Calculated properties

At the r²SCAN level, extra H atom at an interstitial site near the amorphous Al$_{2}$O$_{3}$/amorphous SiO$_{2}$ interface (within amorphous Al$_{2}$O$_{3}$, 3.0 Å off interface 1, attached to 1 O in charge state q = +1, to 2 Al in charge state q = -1) (remark: one site in one model; shallow levels aren't counted; its depth differs with its charge) shows a lowest-formation-energy charge state with the Fermi level at the valence band edge of amorphous Al$_{2}$O$_{3}$ of 1 e and a stable charge state at the CBM of amorphous Al$_{2}$O$_{3}$ of -1 e.